{"compound": "amorphous Ga-Zn oxide (Ga:Zn = 2:1)", "system": "O atom (bonded to 1 Ga and 2 Zn; 2.35 Å from the defect) at an O vacancy holding two H (charge 0; as two H on metals; the missing O was bonded to 2 Ga and 2 Zn; nearest metals Zn at 1.7 Å, Ga at 2.0 Å, Ga at 2.2 Å, Zn at 2.4 Å and Zn at 3.5 Å)", "method": "DFT-r2SCAN", "remark": "not checked against measurements; a learned potential made the glass; with the core hole its sign may differ", "initial-state O 1s binding-energy shift (relative to its element's mean in the defect-free film) [eV]": -0.21, "initial-state O 1s binding-energy shift (relative to the same atom without the defect) [eV]": 0.38}